Simulation summary

Q: What does binary-encounter-Bethe (BEB) theory on G0W0 levels//ωB97X-D3(BJ) give for gaseous Ir(CO)(CNMe) (name: carbonyl(methyl isocyanide)iridium) (remark: not checked against measurements)?
A: The 8 eV total electron ionisation (EI) cross-section is 0.181 Å², the 10 eV total electron ionisation (EI) cross-section is 1.54 Å², the 12 eV total electron ionisation (EI) cross-section is 2.98 Å², the 15 eV total electron ionisation (EI) cross-section is 5.01 Å², the 20 eV total electron ionisation (EI) cross-section is 8.59 Å² and the 30 eV total electron ionisation (EI) cross-section is 13.6 Å².

Q: What does binary-encounter-Bethe (BEB) theory on G0W0 levels//ωB97X-D3(BJ) give for gaseous Li(dmae) (name: (2-dimethylaminoethoxo)lithium) (remark: not checked against measurements)?
A: The 8 eV total electron ionisation (EI) cross-section is 0.0282 Å², the 10 eV total electron ionisation (EI) cross-section is 0.647 Å², the 12 eV total electron ionisation (EI) cross-section is 1.47 Å², the 15 eV total electron ionisation (EI) cross-section is 3.27 Å², the 20 eV total electron ionisation (EI) cross-section is 7.07 Å² and the 30 eV total electron ionisation (EI) cross-section is 12.6 Å².

Task: estimate the binary-encounter-Bethe (BEB) theory on G0W0 levels//ωB97X-D3(BJ) result for gaseous ZrBr2 (name: zirconium dibromide) (remark: not checked against measurements).
Answer: 8 eV total electron ionisation (EI) cross-section 0.0650 Å², 10 eV total electron ionisation (EI) cross-section 0.597 Å², 12 eV total electron ionisation (EI) cross-section 1.70 Å², 15 eV total electron ionisation (EI) cross-section 4.54 Å², 20 eV total electron ionisation (EI) cross-section 8.12 Å² and 30 eV total electron ionisation (EI) cross-section 12.0 Å²

Q: What does binary-encounter-Bethe (BEB) theory on G0W0 levels//ωB97X-D3(BJ) give for gaseous TaEt (name: ethyltantalum) (remark: not checked against measurements)?
A: The 8 eV total electron ionisation (EI) cross-section is 0.821 Å², the 10 eV total electron ionisation (EI) cross-section is 2.27 Å², the 12 eV total electron ionisation (EI) cross-section is 3.72 Å², the 15 eV total electron ionisation (EI) cross-section is 5.72 Å², the 20 eV total electron ionisation (EI) cross-section is 8.69 Å² and the 30 eV total electron ionisation (EI) cross-section is 12.1 Å².

Task: estimate the binary-encounter-Bethe (BEB) theory on G0W0 levels//ωB97X-D3(BJ) result for gaseous TaF2(OH) (name: difluoro(hydroxo)tantalum) (remark: not checked against measurements).
Answer: 8 eV total electron ionisation (EI) cross-section 0.245 Å², 10 eV total electron ionisation (EI) cross-section 0.881 Å², 12 eV total electron ionisation (EI) cross-section 1.42 Å², 15 eV total electron ionisation (EI) cross-section 2.14 Å², 20 eV total electron ionisation (EI) cross-section 3.81 Å² and 30 eV total electron ionisation (EI) cross-section 6.36 Å²

Task: estimate the binary-encounter-Bethe (BEB) theory on Hartree-Fock orbitals with an ωB97M-V threshold result for gaseous NiH(iPr-amd) (name: (N,N'-diisopropylacetamidinato)hydridonickel) (remark: not checked against measurements; its ionization threshold is unsure).
Answer: 8 eV total electron ionisation (EI) cross-section 0.0900 Å², 10 eV total electron ionisation (EI) cross-section 0.518 Å², 12 eV total electron ionisation (EI) cross-section 1.17 Å², 15 eV total electron ionisation (EI) cross-section 3.21 Å², 20 eV total electron ionisation (EI) cross-section 8.61 Å² and 30 eV total electron ionisation (EI) cross-section 17.0 Å²

Q: What does binary-encounter-Bethe (BEB) theory on G0W0 levels//ωB97X-D3(BJ) give for gaseous TaMe4 (name: tetramethyltantalum) (remark: not checked against measurements; a structure keeps a stray imaginary mode)?
A: The 8 eV total electron ionisation (EI) cross-section is 0.386 Å², the 10 eV total electron ionisation (EI) cross-section is 0.798 Å², the 12 eV total electron ionisation (EI) cross-section is 1.93 Å², the 15 eV total electron ionisation (EI) cross-section is 4.39 Å², the 20 eV total electron ionisation (EI) cross-section is 9.15 Å² and the 30 eV total electron ionisation (EI) cross-section is 15.3 Å².

Q: What does binary-encounter-Bethe (BEB) theory on G0W0 levels//ωB97X-D3(BJ) give for gaseous MnI(CO) (name: carbonyliodomanganese) (remark: not checked against measurements)?
A: The 8 eV total electron ionisation (EI) cross-section is 0.0437 Å², the 10 eV total electron ionisation (EI) cross-section is 0.423 Å², the 12 eV total electron ionisation (EI) cross-section is 1.60 Å², the 15 eV total electron ionisation (EI) cross-section is 3.41 Å², the 20 eV total electron ionisation (EI) cross-section is 5.96 Å² and the 30 eV total electron ionisation (EI) cross-section is 9.43 Å².

Q: What does binary-encounter-Bethe (BEB) theory on G0W0 levels//ωB97X-D3(BJ) give for gaseous Zr(OEt)3 (name: triethoxozirconium) (remark: not checked against measurements)?
A: The 8 eV total electron ionisation (EI) cross-section is 0.507 Å², the 10 eV total electron ionisation (EI) cross-section is 0.952 Å², the 12 eV total electron ionisation (EI) cross-section is 2.17 Å², the 15 eV total electron ionisation (EI) cross-section is 4.91 Å², the 20 eV total electron ionisation (EI) cross-section is 11.0 Å² and the 30 eV total electron ionisation (EI) cross-section is 19.7 Å².